Calculated properties

When the reaction Si-C + HCl → Si-Cl + H-C of one molecule with one Si-C bond in H-free amorphous silicon oxycarbide with 9 at.% C (Si42C10O64 model) (one typical bond, r(Si–C) = 1.89 Å, CN(attacked Si) = 2 O + 2 C, CN(leaving C) = 4 Si, θ at C = 82°, 112°, 120° relative to the bond) is calculated with PBE0-D3(BJ) on r²SCAN+rVV10 geometries (remark: the same calculation in r2SCAN+rVV10 missed its lab check on reaction energies; the glass is a bond-switching model), the energy of the product minus that of the free molecule plus the empty glass is 1.04 eV. We ran RPBE//rev-vdW-DF2 on the reaction CHCHCHC* → CCHCHC* + H* on Mo/Si-terminated tetragonal MoSi2(110) (remark: not checked against measurements) and found that its ΔE of reaction with adsorbates at infinite separation is 0.23 eV. We ran ωB97M-V//r²SCAN+rVV10 on the ligand transfer F* + Al(C2H5)3 → C2H5* + AlF(C2H5)2, which hands C2H5 to a top Al atom (originally bonded to 5 F) on α-AlF3(01-12) (CN = 5 site) (in-plane supercell area: 1.92 nm2) (remark: not checked against measurements; the product has a lower form) and found that its reaction energy at infinite separation of both reactants and products is 0.97 eV and its desorption energy of the product molecule is 2.40 eV. When the etch step CF3I(g) → CF3 (on 1 Ga) + I (on 1 Ga), where the CF3 is held only through its F, with no bond from its C to the surface (CF3I breaking its C-I bond) on bare (10-10)-oriented GaN substrate (lateral cell size: 0.99 nm²) is calculated with r²SCAN+rVV10 (remark: not checked against measurements; a far lower form of the product probably exists), the energy of the product state with respect to the non-interacting reactants is 0.11 eV. We ran r²SCAN+rVV10 on the ligand transfer O* + SiF4 → O-SiF3* + F*, which hands F to a top Zr atom (originally bonded to 6 O) on pristine monoclinic ZrO2(-111) (in-plane supercell area: 1.33 nm2) (remark: not checked against measurements; the ligand ends on another atom) and found that its ΔE (separated reactants → product, best site) is -2.20 eV. When the etch step (*Si)SiBr3 + H(g) → *Si• + SiHBr3(g) (H• breaking the last Si-Si back bond) on Si(111), with one H on each top Si atom (1.15 nm² cell) is calculated with HSE06-D3(BJ)//r²SCAN+rVV10 with a ωB97M-V cluster correction (remark: not checked against measurements), the energy of reaction for infinitely separated reactants and products is -0.64 eV, the E(adsorbed products) − E(separated reactants) is -1.09 eV and the desorption energy E_des of the volatile product is 0.45 eV. When the reaction Si-O + HCl → Si-Cl + H-O of one molecule with one Si-O bond in amorphous SiOCN network in which 11% of the atoms are hydrogen (simulation cell Si40O40N18C10H14) (lowest among the bonds of this kind examined) is calculated with r²SCAN+rVV10 (remark: this method missed its lab check on reaction energies; the glass is a bond-switching model), the energy of the product minus that of the free molecule plus the empty glass is -0.39 eV. When the reaction Ge-Se + HF → Ge-F + H-Se of one molecule with one Ge-Se bond in amorphous GeSe2 (at one 2.56 Å bond picked for a low transition state, with the attacked Ge bonded to 2 Se, and the leaving Se to 2 Ge at an angle of 111° to the bond) is calculated with r²SCAN on r²SCAN+rVV10 geometries (remark: the same calculation in r2SCAN+rVV10 missed its lab check on reaction energies; a learned potential made the glass), the energy of the product minus that of the free molecule plus the empty glass is -0.11 eV. We ran RPBE//rev-vdW-DF2 on the reaction Ta((CH3)3CN)(N(CH3)2)3(NH)* → Ta((CH3)3CN)(N(CH3)2)2(NH)* + N(CH3)2* on N-terminated ε-TaN(10-11) (remark: this method puts whole depositions too far uphill) and found that its ΔE of reaction with adsorbates at infinite separation is -1.80 eV. When splitting of chemisorbed CH3CHO into adsorbed CH3CO and a hydrogen adatom on Al-terminated NiAl(100) is calculated with RPBE//rev-vdW-DF2 (remark: not checked against measurements), the ΔE of reaction with adsorbates at infinite separation is -0.24 eV. When CH3OH* dissociation to CH2OH* + H* on CH2CHCH2/Ir(111) with 2.9 CH2CHCH2 species/nm² (periodic surface cell of 1.03 square nanometres) is calculated with r²SCAN+rVV10//rev-vdW-DF2 (remark: not checked against measurements), the ΔE of reaction with adsorbates at infinite separation is -0.32 eV. We ran rev-vdW-DF2//r²SCAN+rVV10 on the ligand transfer F* + BF2Cl → Cl* + BF3, which hands Cl to a top Li atom (originally bonded to 5 F) on LiF(100) (in-plane supercell area: 1.18 nm2) (remark: not checked against measurements; the product has a lower form) and found that its reaction energy at infinite separation of both reactants and products is 1.24 eV and its desorption energy of the product molecule is 0.73 eV. We ran rev-vdW-DF2 on the reaction AlH3(N(CH3)3)* → AlH2(N(CH3)3)* + H* on Al/Cu-terminated θ-CuAl2(101) (remark: this method puts whole depositions too far uphill; a bond is so stretched that an adsorbate may be little more than its pieces) and found that its ΔE of reaction with adsorbates at infinite separation is -0.29 eV. We ran r²SCAN+rVV10 on the reaction La-O + H2O → La-OH + H-O of one molecule with one La-O bond in La2O3 with an amorphous structure (mean of representative bonds, n = 2) (remark: this method missed its lab check on reaction energies; a learned potential made the glass; the search is unsure in glasses with a metal; many such bonds gave no path; at some sites the attacked bond doesn't fully break; at some sites the search may have missed a lower form) and found that its energy of the product minus that of the free molecule plus the empty glass is -1.14 eV. We ran rev-vdW-DF2//r²SCAN+rVV10 on the reaction F* + BF2* → BF3 (ligand's removal by a reducing agent's fragment; following BF3 → BF2* + F*; the grafted B is bonded to three Ta of the surface) on bare Ta(110) (1.23 nm² cell) (remark: not checked against measurements) and found that its ΔE_rxn (separated products) is 1.31 eV, its energy change of reaction up to the adsorbed products is 0.58 eV and its desorption energy E_des (gaseous product) is 0.73 eV. We ran r²SCAN+rVV10//rev-vdW-DF2 on the reaction Rh(C2H4)2(Cp)* → Rh(C2H4)2* + (Cp)* on Rh(100) (remark: this method puts whole depositions too far uphill; an adsorbate's ring lies on the surface, and has nearly left its metal) and found that its ΔE of reaction with adsorbates at infinite separation is -1.26 eV. We ran r²SCAN+rVV10 on the etch step (*O)SiF3 + H(g) → *O• + SiHF3(g) (H• breaking the last Si-O back bond, from the Si side; once the site has reacted with 2 HF) on amorphous SiO2 with 4.1 F per nm² (at a site where one Si atom starts bonded to F at 1.56, F at 1.57, F at 1.57, O at 1.60 Å, 1.45 nm² cell) (remark: not checked against measurements; one patch of a glass that a learned potential made; one site of one small amorphous model; other bonds change too; the surface is metastable, as it has a lower form) and found that its reaction energy at infinite separation of both reactants and products is 2.22 eV, its reaction energy to the adsorbed products, referenced to the separated reactants, excluding desorption is 1.66 eV and its desorption energy of the product molecule is 0.55 eV. We ran r²SCAN+rVV10 on the reaction Ti(NMe2)3* → Ti(NMe2)2* + NMe2* (further dissociation; following Ti(NMe2)4 → Ti(NMe2)3* + NMe2*; the grafted Ti is bonded to three O of the surface) on anatase TiO2(101), bare (computational cell spanning 1.16 nm^2) (remark: not checked against measurements) and found that its energy change of the reaction is 1.11 eV and its reaction energy (to the product, at the best site found) is 0.04 eV. We ran r²SCAN+rVV10 on the reaction Si-F + H2S → Si-SH + HF of one molecule with one Si-F bond in fluorosilicate glass (SiOF) with 7% F (modelled as Si36F8O68) (lowest found in a search over such bonds) (remark: this method missed its lab check on reaction energies; the glass is a bond-switching model) and found that its reaction energy ΔE (from the isolated molecule and bare glass, byproduct released as gas, negative if favorable) is 0.79 eV. When the etch step (*C)2(*CH)CH + O(g) → (*C)2(*CH)C• + OH(g) (O• taking H) on diamond(100)-(2×1), with one H on each dimer atom (1.01 nm² cell) is calculated with RPBE//r²SCAN+rVV10 (remark: not checked against measurements; other bonds change too), the reaction energy at infinite separation of both reactants and products is -0.18 eV, the reaction energy to the adsorbed products, referenced to the separated reactants, excluding desorption is -1.05 eV and the desorption energy of the product molecule is 0.88 eV. When the reaction Co(acac)2* → Co(acac)* + acac* on Co/Si-terminated CoSi2(110) (acac: acetylacetonate) is calculated with optB88-vdW//rev-vdW-DF2 (remark: this method puts whole depositions too far uphill), the ΔE of reaction with adsorbates at infinite separation is -1.41 eV. We ran RPBE//rev-vdW-DF2 on the dissociation of adsorbed CCNH into adsorbed CCN and H on Pt(111) (remark: not checked against measurements) and found that its ΔE of reaction with adsorbates at infinite separation is -0.10 eV. When the reaction Zn-O + H2S → Zn-SH + H-O of one molecule with one Zn-O bond in InGaZnO4 with an amorphous structure (one representative 1.92 Å Zn–O bond, attacked Zn bonded to 4 O, leaving O bonded to 1 Ga, 1 Zn and 1 In at 110° and 113° to the bond) is calculated with r²SCAN on r²SCAN+rVV10 geometries (remark: the same calculation in r2SCAN+rVV10 missed its lab check on reaction energies; a learned potential made the glass; other bonds change too; the search is unsure in glasses with a metal), the energy of the product minus that of the free molecule plus the empty glass is 1.37 eV. When the surface reaction NH2(a) → NH(a) + H(a) on the Si termination of HfSi(210) (unit cell axes b < c < a) is calculated with rev-vdW-DF2 (remark: not checked against measurements), the ΔE of reaction with adsorbates at infinite separation is -0.50 eV. We ran rev-vdW-DF2 on hydrogen loss from adsorbed CH3CH2CH2C (CH3CH2CH2C* → CH3CH2CHC* + H*) on the Ni/Si-terminated NiSi(010) slab with bulk axes b < a < c (remark: not checked against measurements) and found that its ΔE of reaction with adsorbates at infinite separation is -0.20 eV. When the dissociation of adsorbed CH3N(C)CHCHO into adsorbed CH3N(C)CHCO and H on Co(0001) is calculated with r²SCAN+rVV10//rev-vdW-DF2 (remark: not checked against measurements), the ΔE of reaction with adsorbates at infinite separation is -0.31 eV. When the reaction CH2* → CH* + H* (decomposition of an adsorbed fragment; the group's H moves to a surface Ge atom that is two bonds from its site) bridging the two atoms of one dimer (Ge and Ge) on Ge-terminated Si(001)-2×1, otherwise clean (computational cell spanning 2.36 nm^2) is calculated with rev-vdW-DF2//r²SCAN+rVV10 (remark: not checked against measurements), the energy change of the reaction is 1.26 eV and the reaction energy (to the product, at the best site found) is 1.12 eV. We ran optB88-vdW//rev-vdW-DF2 on the reaction Zr(C2H4)Cp2Cl* → ZrCp2Cl* + C2H4* on Al-terminated D023-ZrAl3(110) (remark: this method puts whole depositions too far uphill) and found that its ΔE of reaction with adsorbates at infinite separation is -0.50 eV. We ran r²SCAN+rVV10 on the etch step *RuO3 + *O → RuO4(g) (the Ru is an adatom, and takes O from the terrace) on Ru(0001) with 4.0×10¹⁴ O/cm² on its terrace (in-plane supercell area: 1.01 nm2) (remark: not checked against measurements) and found that its reaction energy to the most stable adsorbed product state found is 0.58 eV. We ran rev-vdW-DF2 on splitting of SiH3OCH(CH3)2* into CH3CH(CH3)O* + SiH3* on the mixed silicon/titanium-terminated Ti5Si3(0001) surface (remark: not checked against measurements; the program warned about an electronic state) and found that its ΔE of reaction with adsorbates at infinite separation is -1.28 eV. We ran PBE0-D3(BJ) on r²SCAN+rVV10 geometries on the reaction Si-CH3 + CH3OH → Si-OCH3 + CH4 of one molecule with one Si-CH3 bond in amorphous Si40C44H60 (SiC:H, [H] = 42 at.%) (one reaction site selected for a low transition state, bond length 1.85 Å, 4 C on the attacked Si, 3 H and 1 Si on the leaving C, angles to that bond at C of 105°, 111° and 116°) (remark: the same calculation in r2SCAN+rVV10 missed its lab check on reaction energies; the glass is a bond-switching model) and found that its reaction energy ΔE (from the isolated molecule and bare glass, byproduct released as gas, negative if favorable) is -1.17 eV. When the reaction O-H* + O-Ga(OH)2* → (O)2Ga(OH)* + H2O (condensation; following O-H* + GaMe3 → O-GaMe2* + CH4 and then O-GaMe2* + H2O → O-GaMe(OH)* + CH4 and then O-GaMe(OH)* + H2O → O-Ga(OH)2* + CH4; the grafted Ga is bonded to one O and one OH of the surface) on hydroxylated (010) surface of β-Ga2O3 with terminal and bridging OH densities of 5.8 and 5.8 nm⁻², respectively (1.37 nm² simulation cell) is calculated with RPBE//r²SCAN+rVV10 (remark: not checked against measurements), the energy change of reaction to the separated products at the most favorable site identified is 0.51 eV.